Computed values

[r2SCAN] alpha-aluminum oxide (R-3c), Mg_{Al}-Zr_{Al} complex, ground-state structure at each charge state q (remark: not checked against measurements): relaxation volume in charge state -1 with the Fermi level at the valence band maximum = 16.8 Å³, ΔV_rel (q = -1, EF = EC) = 8.8 Å³
[DD-r²SCAN] 4H-silicon carbide, C_{Si}-Sc_{Si} complex, ground-state structure at each charge state q (remark: not checked against measurements): relaxation volume ΔV_rel of the 0 charge state = 4.4 Å³, slope of the defect formation energy versus biaxial strain in the (001) plane (tensile positive) for charge state 0 = -223 meV/%, strain derivative of the defect formation energy for uniaxial stress along [100] (tensile strain positive), charge state 0, minimum over defect orientations = -140 meV/%, highest slope of formation energy vs. tensile strain among defect orientations, uniaxial stress along [100], charge 0 = 13 meV/%